Calculated properties

When silver palladium fluoride (AgPdF3) (Pm-3m, No. 221) is calculated with r2SCAN linear response, Monte Carlo, the linear-response Néel temperature TN is 847 K.
We ran r2SCAN linear response, Monte Carlo on AgFePdF6 (Pmma) and found that its linear-response Néel temperature TN is 607 K.
When sodium iron beryllium arsenide (Na4Fe2BeAs4) (I-42m, No. 121) (transition: Néel) is calculated with r2SCAN linear response, Monte Carlo, the linear-response Néel temperature TN is 684 K.
When BaFe4O7 (phase not stated) is measured, the Néel temperature is 945 K (Mossbauer spectroscopy). When barium iron oxide (BaFe4O7) (P63/m, No. 176) is calculated with r2SCAN linear response, Monte Carlo, the linear-response Néel temperature TN is 982 K.